Computed values

LaYSb2 in R-3m by r2SCAN+rVV10 → states at Fermi level with spin-orbit coupling 0.11 per eV per atom